Calculated properties

| formula | space group | system | theory | remark | result |
|---|---|---|---|---|---|
| amorphous In-Ga-Zn oxide (In:Ga:Zn = 1:1:2) | - | O atom (neighbours Ga at 1.86 Å (which has 4 O), Zn at 1.97 Å (4 O), In at 2.15 Å (5 O), Zn at 2.31 Å (5 O)), defect-free, quenched sample 5, 1 eV broadening, energy scale calibrated to ZnO's measured peak | r²SCAN with half a core hole | not checked against measurements; a learned potential made the glass | peak cross-section of the O K-edge absorption (1st of 2 peaks) 0.97 Mb; peak cross-section of the O K-edge absorption (2nd of 2 peaks) 1.12 Mb |
| chd adsorbed on Mo(110) precovered with 1.7 PhEt per nm² | - | 1.75 nm² cell, PhEt: ethylbenzene, chd: 1,3-cyclohexadiene | rev-vdW-DF2 | this method missed its lab check on clean surfaces; the search may have missed a lower arrangement of the layer | adsorption energy (negative if bound) -2.24 eV |
| Ru(dmbd)(CO)3 adsorbed on Ru(10-15) precovered with 5.9 O per nm² | - | 1.69 nm² cell, dmbd: 2,3-dimethylbutadiene | rev-vdW-DF2 | this method missed its lab check on clean surfaces; it may split as it lands; the search may have missed a lower arrangement of the layer; it binds differently on the clean surface | change in adsorption energy from the clean surface (positive if weaker) 1.61 eV |
| Te1 Zn1 | No. 216 | brittle cleavage parallel to the (110) crystallographic plane, cleaved between atomic layers 2.16 Å apart, each surface terminated by both Zn and Te | HSE06 on r²SCAN geometries | not checked against measurements | relaxed work of separation (both faces together, in the 1×1 cell) 0.557 J/m² |
| reaction IrCp(CO)2* + O* → Ir(cyclo[CCHCHCHCH])(CO)2* + OH* on Ir(211) precovered with 7.7 O per nm² | - | cell cross-section 1.82 nm^2 | r²SCAN+rVV10//rev-vdW-DF2 | the same calculation in rev-vdW-DF2 missed its lab check on clean surfaces' barriers; an adsorbed state may be short-lived | activation barrier from the separately adsorbed reactants 1.24 eV |
| dissociation step Ti(C6H6)2(a) → Ti(C6H6)(a) + C6H6(a) on the Si-terminated C49-TiSi2(021) slab (bulk cell with a < c < b) | - | - | harmonic transition-state theory on RPBE//rev-vdW-DF2 | the path may rise further; only an estimate, as no saddle converged | log10 of the backward rate constant in s⁻¹ (300 °C, per site at unit coverages) -7.8; log10 of the reaction probability per collision from the gas (300 °C) -8.9 |
| α-cristobalite SiO2(101) with a single-silanol surface concentration of 4.9 × 10¹⁴ cm⁻² | - | reaction O-Ti(OtBu)3* + H2O → O-Ti(OH)(OtBu)2* + tBuOH (co-reactant's ligand exchange; following O-H* + Ti(OtBu)4 → O-Ti(OtBu)3* + tBuOH; the grafted Ti is bonded to one O of the surface), slab area 1.63 nm² per cell | transition-state theory on r²SCAN+rVV10 | this method missed its lab check on barriers; a higher saddle may lie on the way; the products lie above the transition state | log10 of the rate of crossing the barrier in s⁻¹ (from the gas at 1 Torr, per free site, 100 °C) 4.9; log10 of the rate of crossing the barrier in s⁻¹ (from the gas at 1 Torr, per free site, 200 °C) 4.1; log10 of the rate of crossing the barrier in s⁻¹ (from the gas at 1 Torr, per free site, 300 °C) 3.6; log10 of the rate of crossing the barrier in s⁻¹ (from the gas at 1 Torr, per free site, 400 °C) 3.3; log10 of the rate constant of crossing the barrier in s⁻¹ (from the adsorbed state, 100 °C) 6.2; log10 of the rate constant of crossing the barrier in s⁻¹ (from the adsorbed state, 200 °C) 7.4 |
| monoclinic ZrO2 | - | La–Al complex (La_Zr–Al_Zr), charge -1, spin 1/2, about C1 symmetry, nucleus: Zr with 7 O at 2.03 to 2.36 Å, 2.15 Å from the atom with the most spin | HSE06 | this charge is never the stable one; the isotropic part is numerically unsure by about 3 MHz; the isotropic part lacks core polarization | principal ⁹¹Zr hyperfine value (smallest in size) 12.8 MHz; principal ⁹¹Zr hyperfine value (middle in size) 14.2 MHz; principal ⁹¹Zr hyperfine value (largest in size) 15.2 MHz |
| reaction AlH2(N(CH3)3)* → AlH(N(CH3)3)* + H* on Al/Cu-terminated θ-CuAl2(101) | - | - | harmonic transition-state theory on rev-vdW-DF2 | this method missed its lab check on barriers | log10 of the forward rate constant in s⁻¹ (200 °C) 11.5; log10 of the forward rate constant in s⁻¹ (300 °C) 11.8; log10 of the forward rate constant in s⁻¹ (400 °C) 12.0; log10 of the backward rate constant in s⁻¹ (300 °C, per site at unit coverages) 10.0 |
| F-43m GaP containing 3.9×10²⁰ cm⁻³ of S_P defects (1.56% of P sites) | - | neutral dopants in a periodic supercell, undoped r2SCAN lattice parameters, without SOC | r2SCAN | the same calculation in HSE06 missed its lab check | optical effective mass (undoped host with as many electrons in rigid bands) 0.396 m_e; unscreened plasma energy (undoped host with as many electrons in rigid bands) 1.16 eV |
| amorphous In-Ga oxide (In:Ga = 2:1) | - | O atom (of a hydroxyl; neighbours Ga at 1.93 Å (which has 5 O), In at 2.34 Å (6 O), In at 2.40 Å (5 O); H at 0.984 Å; 0.98 Å from the defect) at interstitial H (charge -1; as a hydroxyl; nearest metals Ga at 2.4 Å, In at 2.5 Å, In at 2.7 Å, In at 2.9 Å and In at 3.0 Å) | HSE06 ΔSCF on r²SCAN geometries | a learned potential made the glass; the structure isn't a minimum in HSE06; it may ionize in a larger cell; metals trap two of the electrons, and in HSE06 such forms are almost never as stable as charge +1; without the cell's charged background, about 0.2 eV higher per unit of positive charge | core-level O 1s binding-energy shift (relative to its element's mean in the defect-free film) 1.64 eV |
| metathesis reaction SiCl2(CH3)2 + Al(CH3)3 → SiCl(CH3)3 + Al(CH3)2Cl in the gas phase | - | - | ωB97X-D3(BJ) | - | Si-C distance (new bond in the first product) 1.86 Å; Si-C Mayer bond order (new bond in the first product) 1.15; Hirshfeld charge on the Si in the first product 0.39 e; Al-Cl distance (new bond in the second product) 2.11 Å; Al-Cl Mayer bond order (new bond in the second product) 1.14; Hirshfeld charge on the Al in the second product 0.58 e |
| a-Ta2O5 (4.7 OH/nm²) | - | etch step HCl(g) → Cl (held as an anion, near the surface but with no covalent bond to it) + H (on 1 O) (HCl splitting its H-Cl bond, starting over Ta and O), supercell cross-section 1.27 nm² | r²SCAN+rVV10 | one patch of a glass that a learned potential made; the surface is metastable, as it has a lower form | highest occupied level of the slab (before the step, relative to vacuum) -6.64 eV; lowest unoccupied level of the slab (before the step, relative to vacuum) -2.91 eV; change in the cell's outward dipole (with the products adsorbed, from the surface before the step) -0.64 e Å |
| an extra F atom in amorphous Ta50Si20N30 | - | mean over cells, without zero-point energy | PBEsol on rescaled r²SCAN geometries | not checked against measurements; a most stable site has a host atom moved to another place, and a lower one may have been missed; the glass itself settled at a site, which makes this unsure; a learned potential made the glass | solution energy at the most stable site (per atom, from F2 gas) -3.17 eV |
| zinc-blende InP | - | H interstitial, charge 0, spin 1/2, about C3v symmetry, nucleus: In with 4 P at 2.54 to 2.57 Å and 1 H at 2.77 Å, 4.22 Å from the atom with the most spin, mean of 3 alike | DD-PBE0 on HSE06 geometries | this charge is never the stable one | net spin on the atom (in its Voronoi cell) 0.016 electrons |
| La,F-codoped polar orthorhombic ZrO2 (Pca2₁) with La on 6.25% of cation sites and F on 3.12% of anion sites | - | unstressed, one Zr30La2O62F2 SQS, uniform polarization inversion, polar → tetragonal → reversed polar | PBEsol | the same calculation in r2SCAN+rVV10 missed its lab check; real films switch at far lower fields | intrinsic coercive field from the path's steepest slope (forward) 7.8 MV/cm; intrinsic coercive field from the path's steepest slope (backward) 7.3 MV/cm |